W2MoO6 (P-31m) by HSE06 → atomic volume 10.6 Å3/atom
ordered K3Zn0.5Cd0.5H5 (I-42m), -2% biaxial strain in the (001) plane by GGA-PBEsol → atomic volume 17.1 Å3/atom
TiSnPt2S8 (P2/m) by rVV10 → atomic volume 20.4 Å3/atom
tetragonal SnTiO3 (P4mm) by SevenNet-l3i5+D3(BJ) (machine-learned potential) → atomic volume 13.3 Å3/atom